First-principles data

Hf3Te (I-4) by r2SCAN => density of states at the Fermi level 0.58 per eV per atom